r²SCAN on HSE06 geometries run on beta-Ga₂O₃, substitutional Os impurity at the Ga site, charge +2, spin 3/2, on the Ga site with 6 O at a mean 2.00 Å, about Cs symmetry, nucleus: Ga with 4 O at 1.82 to 1.92 Å, 3.39 Å from the atom with the most spin finished: nuclear quadrupole coupling constant (NQCC) of gallium-69 = 25.9 MHz, Voronoi spin population of the atom = 0.006 electrons
PBE0-D3(BJ)//ωB97X-D3(BJ) run on reactant complex of the gas-phase oxidative addition CuCp + HI → CuHCpI, multiplicity: singlet (remark: not checked against measurements) finished: relative enthalpy ΔH at 298 K (isolated reactants taken as zero) = -93.1 kJ mol⁻¹
optB86b-vdW on r²SCAN geometries run on C1 W2 (P3̄1m, #162), vacancy-mediated Ge diffusion, W-site species + V_W pair, chemical-potential range cut off by elemental precipitation or spontaneous vacancies, stability against other compounds not imposed (remark: the same calculation in r2SCAN missed its lab check; diffusion in real samples may be far faster) finished: activation energy for diffusion including vacancy formation in the tungsten-rich limit = 3.51 eV, activation energy for diffusion including vacancy formation in the carbon-rich limit = 3.43 eV
TASK run on interstitial O near the Si(001)/Si₄O₅N₂ interface, 2.7 Å past interface 1 into the amorphous Si₄O₅N₂, for q = 0 bound to 1 N + 1 Si, for q = -2 bound to 2 Si (remark: one site in one model; not converged with the cell's size; the same calculation in HSE06 missed its lab check) finished: thermodynamic transition level ε(-1/-2) relative to the Si valence band maximum = 0.33 eV